Relaxed structures from a DFT study of these cases:
- S on Si's site with added H near the interface of pseudomorphic Si0.75Ge0.25 on Si(001)
- S on Si's site near the interface of pseudomorphic Si0.75Ge0.25 on Si(001)

They can include metastable forms and reference structures, such as a clean host or a free molecule. Learned potentials proposed many of the starting structures, and made any amorphous part.

A periodic cell (Ge30HSSi209, net moment 1 μB), relaxed in r2SCAN:
241
Lattice="12.174 0 0 0 12.174 0 0 0 32.9198" pbc="T T T"
Si 7.926 0.612 0.692
Si 11.576 1.863 0.699
Si 3.05 3.042 0.712
Si 6.694 4.299 0.695
Ge 10.357 5.486 0.721
Si 1.841 6.695 0.712
Si 5.484 7.941 0.708
Ge 9.134 9.148 0.718
Ge 0.639 10.32 0.694
Si 4.28 11.576 0.716
Ge 0.022 0.032 2.093
Si 3.667 1.223 2.083
Ge 7.319 2.453 2.088
Si 10.977 3.64 2.111
Si 2.415 4.857 2.064
Si 6.115 6.119 2.057
Si 9.759 7.318 2.123
Si 1.238 8.488 2.11
Si 4.865 9.748 2.09
Si 8.481 10.988 2.092
Ge 4.258 5.499 3.439
Si 7.92 6.713 3.441
Si 1.873 0.612 3.47
Si 5.478 1.8 3.463
Si 9.172 3.032 3.482
Si 0.613 4.277 3.464
Si 11.59 7.897 3.479
Si 3.048 9.137 3.468
Si 6.679 10.357 3.464
Ge 10.316 11.571 3.5
Si 6.094 0.004 4.842
Si 3.615 7.316 4.841
Si 7.3 8.516 4.793
Si 10.979 9.71 4.831
Si 2.471 10.973 4.827
Si 9.728 1.243 4.898
Ge 1.216 2.433 4.872
Ge 4.874 3.625 4.878
Ge 8.537 4.878 4.857
Si 0.009 6.076 4.859
Si 7.894 0.635 6.225
Si 1.827 6.675 6.227
Ge 5.484 7.875 6.203
Ge 9.142 9.074 6.203
Ge 0.626 10.362 6.224
Si 4.267 11.609 6.203
Si 11.543 1.818 6.275
Si 3.037 3.042 6.286
Si 6.712 4.245 6.264
Si 10.387 5.457 6.255
Si 0.006 0.017 7.648
Si 3.659 1.215 7.622
Si 7.306 2.429 7.624
Si 10.96 3.64 7.643
Si 2.428 4.866 7.626
Si 6.079 6.042 7.624
Si 9.723 7.24 7.619
Si 1.209 8.49 7.582
Ge 4.882 9.773 7.595
Ge 8.542 10.966 7.613
Si 1.842 0.612 8.998
Si 5.48 1.839 8.983
Si 9.128 3.014 9.001
Si 0.615 4.247 9.007
Si 4.261 5.432 8.988
Si 7.905 6.633 8.971
Ge 11.557 7.9 9.001
Ge 3.006 9.13 8.996
Si 6.712 10.334 8.992
Si 10.379 11.56 9.022
Ge 6.115 -0.001 10.367
Si 9.73 1.19 10.371
Si 1.251 2.43 10.368
Si 4.862 3.629 10.381
Si 8.483 4.828 10.353
Si 0.023 6.059 10.383
Ge 3.653 7.255 10.403
Ge 7.31 8.483 10.37
Si 10.95 9.744 10.407
Si 2.385 10.963 10.382
Si 6.683 4.239 11.749
Ge 10.319 5.487 11.732
Si 7.945 0.586 11.778
Ge 11.588 1.765 11.755
Si 3.045 3.032 11.763
Si 1.806 6.654 11.789
Si 5.492 7.856 11.786
Si 9.133 9.131 11.77
Si 0.605 10.32 11.765
Ge 4.236 11.546 11.771
Si 3.61 1.207 13.143
Si 7.302 2.413 13.096
Si 2.441 4.845 13.146
Si 6.08 6.049 13.15
Si 9.693 7.313 13.137
Si 1.233 8.504 13.12
Ge 10.948 3.634 13.171
Ge 4.901 9.679 13.202
Si 8.521 10.928 13.153
Si 0.001 12.095 13.175
Si 1.825 0.544 14.515
Ge 5.471 1.802 14.517
Si 9.071 3.013 14.495
Si 0.639 4.239 14.517
Si 4.25 5.467 14.525
Si 7.894 6.679 14.513
Ge 11.55 7.92 14.508
Si 3.014 9.093 14.54
Si 10.34 11.488 14.527
Si 6.76 10.304 14.592
Si 8.449 4.82 15.834
Ge 9.693 1.165 15.873
Ge 1.22 2.393 15.901
Si 4.846 3.655 15.903
Ge 12.154 6.043 15.925
Si 3.639 7.296 15.901
Si 2.44 10.918 15.909
Si 6.088 12.126 15.917
Si 7.37 8.462 15.969
Si 10.939 9.71 15.961
Si 10.253 5.338 17.199
Si 7.887 0.541 17.3
Si 11.54 1.751 17.253
Si 3.051 3.049 17.288
Si 6.666 4.235 17.259
Si 1.827 6.692 17.302
Si 5.472 7.906 17.26
Si 0.602 10.355 17.284
Si 4.255 11.556 17.271
Si 9.22 8.988 17.412
Si 3.653 1.222 18.634
Si 7.28 2.401 18.627
Si 10.888 3.551 18.564
Si 2.395 4.871 18.643
Si 5.991 6.053 18.609
Si 1.382 8.593 18.623
Si 4.936 9.757 18.626
Si 0.024 0.002 18.652
Si 9.693 6.99 18.737
Si 8.558 10.894 18.658
Si 0.461 4.382 19.882
Si 1.813 0.715 20.011
Si 5.464 1.828 20.007
Si 9.091 3.019 19.993
Si 4.202 5.481 20.014
Si 7.773 6.618 19.999
Si 3.146 9.214 20.022
Si 6.731 10.351 20.019
Si 10.369 11.572 19.991
Si 11.269 6.289 20.476
S 0.146 8.248 20.535
Si 1.149 2.588 21.347
Si 6.096 0.01 21.367
Si 9.738 1.217 21.369
Si 4.825 3.654 21.365
Si 8.393 4.82 21.368
Si 3.688 7.344 21.369
Si 7.316 8.503 21.35
Si 2.447 11.046 21.371
Si 11.008 9.875 21.479
H 0.832 6.154 22.107
Si 10.259 5.597 22.561
Si 7.914 0.626 22.728
Si 11.555 1.882 22.713
Si 3.006 3.091 22.73
Si 5.507 7.932 22.742
Si 9.141 9.132 22.709
Si 4.276 11.6 22.741
Si 6.622 4.239 22.758
Si 0.667 10.459 22.806
Si 1.975 6.749 22.856
Si 10.986 3.779 23.977
Si 0.024 0.103 24.128
Si 3.654 1.261 24.084
Si 7.31 2.445 24.101
Si 6.103 6.103 24.104
Si 9.755 7.334 24.071
Si 1.245 8.584 24.125
Si 4.884 9.764 24.092
Si 8.543 10.981 24.074
Si 2.521 4.897 24.165
Si 9.169 3.123 25.389
Si 0.62 4.317 25.425
Si 7.938 6.72 25.446
Si 11.579 7.944 25.444
Si 6.716 10.371 25.445
Si 10.362 11.607 25.444
Si 1.855 0.667 25.481
Si 5.485 1.849 25.459
Si 4.323 5.5 25.515
Si 3.073 9.172 25.478
Si 6.097 0.02 26.81
Si 9.758 1.282 26.776
Si 1.224 2.496 26.814
Si 4.908 3.664 26.846
Si 8.543 4.896 26.806
Si 0.014 6.122 26.811
Si 3.673 7.337 26.833
Si 7.323 8.546 26.805
Si 10.967 9.773 26.803
Si 2.454 10.999 26.827
Si 7.931 0.654 28.149
Si 11.578 1.86 28.166
Si 3.057 3.083 28.18
Si 6.73 4.278 28.189
Si 10.363 5.503 28.17
Si 1.84 6.725 28.177
Si 5.504 7.939 28.178
Si 9.145 9.161 28.168
Si 0.622 10.374 28.169
Si 4.279 11.594 28.186
Si 0.013 0.028 29.524
Si 3.662 1.25 29.539
Si 7.322 2.451 29.545
Si 10.969 3.678 29.54
Si 2.451 4.903 29.541
Si 6.101 6.107 29.535
Si 9.748 7.327 29.526
Si 1.231 8.55 29.535
Si 4.889 9.761 29.535
Si 8.537 10.996 29.518
Si 1.837 0.628 30.894
Si 5.488 1.85 30.905
Si 9.145 3.057 30.902
Si 0.629 4.283 30.897
Si 4.275 5.503 30.905
Si 7.922 6.718 30.89
Si 11.576 7.927 30.883
Si 3.067 9.144 30.894
Si 6.712 10.378 30.887
Si 10.364 11.594 30.885
Si 8.509 4.884 32.244
Si 0.029 6.113 32.25
Si 7.291 8.538 32.243
Si 10.963 9.753 32.223
Si 2.481 10.977 32.243
Si 6.097 0.016 32.262
Si 9.757 1.233 32.266
Si 1.229 2.452 32.258
Si 4.87 3.671 32.269
Si 3.662 7.322 32.272

A periodic cell (Ge30HSSi209, charge +1), relaxed in HSE06:
241
Lattice="12.174 0 0 0 12.174 0 0 0 32.9198" pbc="T T T"
Si 7.912 0.605 0.687
Si 11.558 1.863 0.694
Si 3.034 3.038 0.714
Si 6.676 4.295 0.691
Ge 10.34 5.482 0.717
Si 1.828 6.691 0.712
Si 5.469 7.936 0.708
Ge 9.119 9.142 0.714
Ge 0.628 10.314 0.692
Si 4.268 11.572 0.716
Ge 0.011 0.031 2.087
Si 3.658 1.22 2.08
Ge 7.309 2.449 2.083
Si 10.966 3.638 2.108
Si 2.404 4.854 2.061
Si 6.105 6.116 2.054
Si 9.75 7.315 2.122
Si 1.23 8.483 2.11
Si 4.855 9.745 2.088
Si 8.468 10.984 2.087
Ge 4.249 5.496 3.437
Si 7.912 6.71 3.436
Si 1.865 0.61 3.465
Si 5.469 1.796 3.46
Si 9.164 3.028 3.478
Si 0.603 4.275 3.46
Si 11.583 7.893 3.476
Si 3.041 9.136 3.465
Si 6.67 10.353 3.46
Ge 10.305 11.568 3.497
Si 6.09 0.001 4.837
Si 3.61 7.316 4.838
Si 7.295 8.514 4.787
Si 10.975 9.706 4.826
Si 2.469 10.973 4.821
Si 9.722 1.242 4.895
Ge 1.211 2.432 4.868
Ge 4.87 3.623 4.876
Ge 8.534 4.877 4.853
Si 0.006 6.075 4.856
Si 7.889 0.634 6.22
Si 1.825 6.674 6.223
Ge 5.481 7.873 6.201
Ge 9.138 9.069 6.198
Ge 0.624 10.36 6.219
Si 4.265 11.61 6.196
Si 11.539 1.817 6.27
Si 3.033 3.042 6.284
Si 6.711 4.244 6.262
Si 10.387 5.455 6.251
Si 0.006 0.018 7.641
Si 3.661 1.215 7.616
Si 7.308 2.429 7.617
Si 10.965 3.639 7.636
Si 2.432 4.869 7.622
Si 6.081 6.04 7.623
Si 9.724 7.236 7.616
Si 1.211 8.489 7.579
Ge 4.884 9.776 7.592
Ge 8.544 10.966 7.607
Si 1.843 0.614 8.986
Si 5.482 1.841 8.974
Si 9.134 3.011 8.989
Si 0.62 4.251 8.998
Si 4.265 5.426 8.987
Si 7.907 6.631 8.97
Ge 11.559 7.9 8.999
Ge 3.01 9.13 8.996
Si 6.715 10.338 8.992
Si 10.383 11.558 9.018
Si 8.494 4.822 10.341
Ge 6.12 0.007 10.365
Si 9.737 1.191 10.36
Si 1.263 2.434 10.351
Si 4.871 3.625 10.379
Si 0.033 6.059 10.38
Ge 3.665 7.253 10.403
Ge 7.319 8.487 10.37
Si 10.959 9.746 10.407
Si 2.385 10.97 10.373
Ge 11.601 1.769 11.732
Si 6.702 4.23 11.738
Ge 10.325 5.486 11.725
Si 7.956 0.597 11.772
Si 3.052 3.023 11.756
Si 1.818 6.649 11.787
Si 5.506 7.853 11.79
Si 9.143 9.14 11.771
Si 0.615 10.321 11.764
Ge 4.233 11.557 11.763
Si 7.32 2.417 13.103
Si 2.46 4.837 13.135
Si 6.118 6.037 13.136
Si 9.701 7.315 13.13
Si 1.253 8.503 13.115
Si 8.535 10.946 13.147
Si 3.612 1.21 13.156
Ge 10.962 3.63 13.159
Ge 4.897 9.691 13.189
Si 0.018 12.109 13.158
Si 1.826 0.533 14.529
Ge 5.486 1.8 14.522
Si 9.092 3.022 14.503
Si 0.66 4.218 14.5
Si 4.295 5.434 14.492
Si 7.916 6.679 14.521
Ge 11.565 7.917 14.491
Si 3.03 9.079 14.549
Si 10.358 11.535 14.506
Si 6.755 10.33 14.564
Ge 9.716 1.191 15.904
Ge 1.235 2.389 15.917
Si 4.885 3.656 15.914
Si 8.496 4.829 15.855
Ge 0.035 6.038 15.896
Si 3.719 7.255 15.854
Si 7.344 8.493 15.926
Si 10.953 9.745 15.899
Si 2.429 10.896 15.924
Si 6.09 12.124 15.925
Si 10.322 5.37 17.211
Si 1.936 6.626 17.224
Si 7.88 0.576 17.306
Si 11.558 1.791 17.307
Si 3.091 3.021 17.288
Si 6.708 4.255 17.271
Si 5.497 7.902 17.265
Si 9.172 9.139 17.302
Si 0.569 10.33 17.297
Si 4.251 11.532 17.273
Si 9.722 7.196 18.538
Si 1.31 8.449 18.538
Si 3.668 1.19 18.643
Si 7.299 2.429 18.644
Si 6.134 6.095 18.635
Si 4.838 9.711 18.638
Si 10.954 3.618 18.654
Si 2.486 4.839 18.651
Si 8.505 10.945 18.68
Si 12.157 12.152 18.68
S 11.82 7.175 19.448
Si 1.839 0.575 20
Si 5.479 1.822 20.012
Si 9.112 3.067 20.011
Si 0.655 4.162 19.987
Si 4.305 5.473 20.009
Si 7.948 6.729 20.041
Si 3.014 9.108 20.044
Si 6.659 10.344 20.017
Si 10.301 11.645 20.04
H 11.239 8.835 20.731
Si 0.048 5.961 21.346
Si 6.079 0.006 21.38
Si 9.709 1.279 21.396
Si 1.237 2.376 21.38
Si 4.876 3.648 21.375
Si 8.505 4.882 21.371
Si 3.675 7.291 21.37
Si 7.306 8.556 21.392
Si 2.419 10.953 21.39
Si 10.866 9.983 21.567
Si 7.893 0.632 22.749
Si 11.56 1.854 22.739
Si 3.042 3.055 22.73
Si 6.686 4.278 22.743
Si 10.325 5.54 22.705
Si 1.818 6.753 22.706
Si 5.48 7.931 22.742
Si 4.25 11.579 22.738
Si 9.065 9.205 22.817
Si 0.609 10.439 22.808
Si 3.646 1.238 24.101
Si 7.294 2.459 24.104
Si 10.965 3.703 24.075
Si 2.406 4.894 24.069
Si 6.079 6.105 24.098
Si 9.73 7.351 24.1
Si 1.194 8.561 24.098
Si 4.861 9.76 24.101
Si 12.172 0.073 24.155
Si 8.473 11.015 24.162
Si 9.132 3.078 25.441
Si 4.238 5.506 25.439
Si 1.831 0.66 25.488
Si 5.468 1.849 25.462
Si 0.602 4.295 25.456
Si 7.907 6.713 25.456
Si 11.555 7.939 25.465
Si 3.032 9.152 25.453
Si 6.657 10.381 25.494
Si 10.336 11.601 25.482
Si 6.06 0.032 26.841
Si 9.734 1.26 26.825
Si 1.215 2.481 26.835
Si 4.85 3.679 26.807
Si 8.514 4.888 26.816
Si 12.165 6.113 26.822
Si 3.64 7.326 26.81
Si 7.298 8.541 26.818
Si 10.948 9.765 26.826
Si 2.426 10.982 26.818
Si 7.902 0.637 28.178
Si 11.562 1.858 28.186
Si 3.041 3.078 28.189
Si 6.68 4.278 28.168
Si 10.338 5.494 28.177
Si 1.821 6.72 28.177
Si 5.47 7.924 28.169
Si 9.122 9.15 28.18
Si 0.605 10.37 28.178
Si 4.24 11.589 28.193
Si 12.173 0.023 29.534
Si 3.638 1.244 29.547
Si 7.286 2.455 29.538
Si 2.432 4.899 29.543
Si 6.072 6.1 29.532
Si 9.727 7.318 29.532
Si 1.216 8.544 29.537
Si 4.866 9.75 29.528
Si 8.515 10.982 29.535
Si 10.949 3.676 29.55
Si 1.818 0.626 30.904
Si 5.466 1.842 30.908
Si 9.115 3.056 30.896
Si 0.611 4.282 30.9
Si 4.254 5.497 30.908
Si 7.897 6.709 30.886
Si 11.559 7.921 30.881
Si 3.051 9.138 30.895
Si 6.687 10.364 30.889
Si 10.347 11.588 30.888
Si 8.489 4.88 32.242
Si 7.271 8.528 32.242
Si 10.949 9.748 32.221
Si 2.471 10.973 32.242
Si 6.082 0.008 32.26
Si 9.736 1.231 32.26
Si 1.213 2.452 32.261
Si 4.851 3.666 32.269
Si 0.015 6.112 32.251
Si 3.647 7.318 32.273

A periodic cell (Ge30HSSi209, net moment 1 μB), relaxed in HSE06:
241
Lattice="12.174 0 0 0 12.174 0 0 0 32.9198" pbc="T T T"
Si 7.922 0.595 0.689
Si 11.572 1.851 0.695
Si 3.044 3.028 0.711
Si 6.685 4.284 0.689
Ge 10.35 5.471 0.715
Si 1.836 6.68 0.708
Si 5.474 7.922 0.709
Ge 9.126 9.131 0.716
Ge 0.637 10.303 0.693
Si 4.277 11.561 0.717
Ge 0.021 0.022 2.089
Si 3.666 1.213 2.08
Ge 7.317 2.442 2.083
Si 10.976 3.63 2.106
Si 2.412 4.847 2.059
Si 6.112 6.107 2.054
Si 9.758 7.307 2.122
Si 1.238 8.475 2.11
Si 4.863 9.736 2.089
Si 8.477 10.978 2.089
Ge 4.253 5.499 3.437
Si 7.916 6.712 3.435
Si 1.872 0.613 3.468
Si 5.474 1.798 3.461
Si 9.169 3.032 3.477
Si 0.609 4.278 3.459
Si 11.588 7.895 3.477
Si 3.045 9.138 3.466
Si 6.674 10.356 3.461
Ge 10.311 11.571 3.498
Si 6.094 0.007 4.838
Si 3.616 7.323 4.84
Si 7.301 8.52 4.786
Si 10.981 9.711 4.828
Si 2.474 10.978 4.823
Si 9.724 1.249 4.894
Ge 1.214 2.438 4.869
Ge 4.874 3.629 4.876
Ge 8.539 4.883 4.853
Si 0.011 6.08 4.856
Si 7.891 0.65 6.222
Si 1.827 6.69 6.223
Ge 5.486 7.893 6.202
Ge 9.14 9.085 6.201
Ge 0.625 10.377 6.222
Si 4.266 11.625 6.199
Si 11.536 1.835 6.27
Si 3.034 3.058 6.284
Si 6.712 4.26 6.262
Si 10.389 5.472 6.25
Si 0.001 0.04 7.641
Si 3.66 1.235 7.617
Si 7.308 2.449 7.617
Si 10.962 3.661 7.637
Si 2.433 4.888 7.621
Si 6.086 6.062 7.621
Si 9.727 7.254 7.618
Si 1.214 8.506 7.581
Ge 4.888 9.797 7.598
Ge 8.545 10.985 7.611
Si 1.834 0.648 8.983
Si 5.48 1.869 8.975
Si 9.128 3.045 8.992
Si 0.617 4.282 8.997
Si 4.267 5.459 8.982
Si 7.908 6.658 8.972
Ge 11.558 7.929 9.001
Ge 3.009 9.157 8.998
Si 6.716 10.37 9.001
Si 10.379 11.589 9.023
Ge 6.121 0.045 10.374
Si 9.732 1.229 10.361
Si 1.258 2.472 10.352
Si 4.875 3.663 10.372
Si 8.488 4.856 10.352
Si 0.03 6.09 10.383
Ge 3.664 7.28 10.406
Ge 7.319 8.514 10.373
Si 10.955 9.777 10.41
Si 2.372 11.005 10.363
Ge 11.591 1.817 11.734
Si 3.053 3.085 11.743
Ge 10.321 5.527 11.732
Ge 4.213 11.602 11.748
Si 7.954 0.655 11.786
Si 6.689 4.273 11.752
Si 1.812 6.69 11.79
Si 5.504 7.885 11.793
Si 9.138 9.18 11.776
Si 0.609 10.361 11.764
Si 3.62 1.278 13.126
Si 7.33 2.48 13.133
Si 2.455 4.884 13.144
Si 9.695 7.356 13.137
Si 1.242 8.543 13.118
Si 8.526 10.994 13.143
Ge 10.959 3.677 13.171
Si 6.097 6.075 13.16
Ge 4.865 9.731 13.163
Si 0.013 12.158 13.15
Si 1.837 0.619 14.484
Ge 5.476 1.857 14.524
Si 9.1 3.108 14.547
Si 0.656 4.272 14.511
Si 4.262 5.502 14.53
Si 7.905 6.723 14.527
Ge 11.553 7.972 14.501
Si 6.709 10.395 14.52
Si 10.351 11.586 14.501
Si 3.017 9.123 14.55
Si 6.08 0 15.919
Ge 9.721 1.244 15.91
Ge 1.238 2.441 15.916
Si 4.878 3.708 15.924
Si 8.528 4.929 15.93
Ge 0.024 6.089 15.91
Si 3.643 7.313 15.921
Si 7.265 8.557 15.859
Si 10.938 9.803 15.905
Si 2.452 10.997 15.853
Si 9.068 9.194 17.203
Si 0.624 10.441 17.201
Si 7.875 0.621 17.298
Si 11.561 1.858 17.312
Si 3.084 3.071 17.302
Si 6.707 4.299 17.282
Si 10.365 5.496 17.318
Si 1.846 6.693 17.319
Si 5.476 7.934 17.267
Si 4.248 11.57 17.267
Si 9.658 7.381 18.536
Si 1.278 8.627 18.513
Si -0.001 0.021 18.648
Si 3.665 1.222 18.644
Si 7.298 2.463 18.644
Si 6.124 6.123 18.646
Si 4.831 9.738 18.638
Si 8.492 10.971 18.643
Si 10.966 3.671 18.682
Si 2.458 4.871 18.684
S 11.339 8.626 19.471
Si 1.846 0.579 20.004
Si 5.485 1.83 20.013
Si 9.117 3.08 20.012
Si 0.653 4.181 20.037
Si 4.298 5.484 20.02
Si 7.953 6.734 20.033
Si 3.016 9.107 20.026
Si 6.669 10.351 20.004
Si 10.308 11.654 19.994
H 11.881 6.985 20.718
Si 6.089 0.002 21.372
Si 9.721 1.269 21.377
Si 1.247 2.37 21.388
Si 4.882 3.649 21.379
Si 8.537 4.889 21.386
Si 3.647 7.281 21.385
Si 7.288 8.537 21.377
Si 10.894 9.879 21.382
Si 2.45 10.94 21.373
Si 0.088 5.844 21.563
Si 7.918 0.597 22.732
Si 11.571 1.8 22.736
Si 3.062 3.023 22.743
Si 6.709 4.255 22.736
Si 5.475 7.904 22.738
Si 9.133 9.095 22.722
Si 0.621 10.302 22.709
Si 4.271 11.554 22.736
Si 10.345 5.398 22.806
Si 1.887 6.634 22.807
Si 3.663 1.198 24.101
Si 7.312 2.418 24.099
Si 10.957 3.586 24.149
Si 2.481 4.821 24.149
Si 6.095 6.075 24.098
Si 9.758 7.276 24.096
Si 1.225 8.488 24.094
Si 4.876 9.729 24.096
Si 8.539 10.937 24.083
Si 12.172 12.132 24.077
Si 1.826 0.587 25.445
Si 6.708 10.332 25.45
Si 5.488 1.808 25.46
Si 9.126 2.998 25.487
Si 0.621 4.236 25.475
Si 4.296 5.452 25.487
Si 7.925 6.682 25.454
Si 11.574 7.895 25.461
Si 3.048 9.121 25.451
Si 10.355 11.54 25.455
Si 9.743 1.18 26.836
Si 1.226 2.408 26.823
Si 4.894 3.626 26.835
Si 8.528 4.85 26.817
Si 0.008 6.07 26.822
Si 3.659 7.293 26.812
Si 7.315 8.507 26.813
Si 10.964 9.721 26.819
Si 2.441 10.945 26.813
Si 6.096 12.155 26.815
Si 7.913 0.582 28.187
Si 11.573 1.809 28.184
Si 3.055 3.026 28.178
Si 6.711 4.241 28.189
Si 10.352 5.46 28.177
Si 1.836 6.686 28.174
Si 5.486 7.9 28.167
Si 9.137 9.117 28.177
Si 0.618 10.336 28.174
Si 4.266 11.554 28.174
Si 3.662 1.206 29.541
Si 7.313 2.414 29.545
Si 10.964 3.638 29.543
Si 2.445 4.859 29.531
Si 6.086 6.074 29.532
Si 9.74 7.287 29.531
Si 1.229 8.513 29.534
Si 4.88 9.725 29.526
Si 8.527 10.939 29.545
Si 0.014 12.159 29.538
Si 1.837 0.599 30.899
Si 5.483 1.817 30.908
Si 9.136 3.027 30.901
Si 0.624 4.255 30.893
Si 4.263 5.471 30.901
Si 7.908 6.688 30.887
Si 11.57 7.899 30.88
Si 3.062 9.117 30.891
Si 6.695 10.337 30.896
Si 10.359 11.562 30.892
Si 8.501 4.858 32.239
Si 0.027 6.09 32.246
Si 7.28 8.505 32.247
Si 10.961 9.725 32.224
Si 2.483 10.952 32.243
Si 9.753 1.208 32.265
Si 1.228 2.43 32.256
Si 4.864 3.646 32.265
Si 3.657 7.297 32.268
Si 6.094 12.162 32.262
